ZnTe (F-43m), Cd on Zn's site at the Zn core of the 30° Shockley partial, Burgers vector 1/6⟨112⟩, line along ⟨110⟩, glide plane (111), core structure: glide set, unreconstructed, one defect per 17.3 Å of line / r2SCAN / distance from Cd to its nearest atom (in the bulk, charge 0) 2.79 Å / Löwdin charge of Cd (in the bulk, charge 0) 1.19 e / relaxation volume (in the bulk, charge 0) 12.2 Å³